First-principles data

We ran r²SCANh on a substitutional calcium impurity at the zinc site (Ca(Zn)) in CZTS (I-4) (1 in 4) and found that its theoretical largest eigenvalue gap in the neighborhood of the Fermi level is 1.187 eV and its theoretical occupied-unoccupied gap is 1.187 eV.
When a substitutional aluminum impurity at the zinc site (Al(Zn)) (site 4 of 4) in Zn4Cd3O7 (Cm) (1 in 8) is calculated with r²SCAN+rVV10, the theoretical largest eigenvalue gap in the neighborhood of the Fermi level is 0.513 eV and the theoretical occupied-unoccupied gap is 0.000 eV.